| formula | case | theory | remark | distance from the attacked In to the leaving O [Å] | distance from the attacked In to the molecule's S [Å] | distance from the molecule's S to the transferred H [Å] | distance from the leaving O to the transferred H [Å] |
|---|---|---|---|---|---|---|---|
| amorphous phase of InGaZnO4 | reaction In-O + H2S → In-SH + H-O of one molecule with one In-O bond, reacting In–O bond of 2.09 Å, one selected for a low-lying TS, attacked In 5-fold coordinated by O, leaving O with 1 Zn and 2 In neighbours at 93° and 132° to the bond, product state | r²SCAN+rVV10 | a learned potential made the glass; other bonds change too; the molecule falls apart with next to no barrier | 4.12 | 2.53 | 2.48 | 0.97 |